Calculated properties

Task: estimate the DFT-r2SCAN result for SrCa3Pt2Pd in R3m.
Answer: formation energy per atom -0.8 eV atom⁻¹

Q: What does DFT-HSE06 give for the Cu2Ge3O8 (100) surface in C2/m (14.4 Å thick layer) (remark: not the ground state)?
A: The E_vac − E_CBM is 4.6 eV.

Q: What does DFT (LDA) give for B substituting for C (next to 3 Mo and 3 Ti) in Ti5Mo3C2N2 in C2 (1 in 6) (remark: doubtful: it includes the strain energy of another functional's geometry)?
A: The substitutional energy is 0.6 eV.

Q: What does DFT-r2SCAN give for damiaoite (PtIn2)?
A: The density of states N(E) averaged over approximately E_F ± 0.4 eV is 0.367 states/eV per atom.

Task: estimate the DFT-r2SCAN result for the (101) surface of Ti3TaMn2 in P4/mmm (11.3 Å film).
Answer: mean NN distance 2.554 Å, slab thickness between the outermost nuclei 11.04 Å and shortest interatomic distance 2.372 Å

Q: What does DFT-HSE06 give for a gallium substitutional on iron (next to 8 Fe) in triiron aluminide in Fm-3m (4.17% Ga doping)?
A: The density of states N(E) averaged over approximately E_F ± 0.4 eV is 0.420 states/eV per atom, the spin polarization P close to the Fermi level is -49.54 %, the total spin magnetic moment of the cell is 63.22 μB and the maximum local spin moment is 3.066 μB.

Task: estimate the DFT-r2SCAN result for the ordered Mg0.8Zn0.2Se (11-20) surface in R3m (6.2 Å thick layer).
Answer: theoretical band gap 3.0 eV

Task: estimate the DFT-r2SCAN result for a lithium substitutional on magnesium in ordered Mg0.25Zn0.75S in Pmm2 (on 1 of 4 sublattice sites).
Answer: a-axis lattice constant 3.833 Å, lattice parameter b 7.696 Å, c-axis lattice parameter 5.450 Å, average distance from the dopant site to its 4 nearest neighbors 2.380 Å and change in cell volume per atom -0.997 %